1. Σ61 (954)[-111] symmetric tilt grain boundary in fcc Cu: PBEsol + Landauer transport (remark: the same calculation in r2SCAN missed its lab check; a lower structure may exist) AR 0.133 fΩ m², average electron reflection coefficient 13.0 %, ballistic Landauer conductance per unit area 0.9826 ×10¹⁵ S/m²
2. asymmetric 43.1° grain boundary (3 -15 5)/(13 -9 3) (Σ37) in fcc Ir: LAK + Landauer transport (remark: the same calculation in r2SCAN missed its lab check; a form of nearly equal energy has another resistance) AR 0.734 fΩ m², R̄ (incident from (3 -15 5) grain) 59.8 %, R̄ (incident from (13 -9 3) grain) 59.4 %, ballistic Landauer conductance per unit area 0.8110 ×10¹⁵ S/m²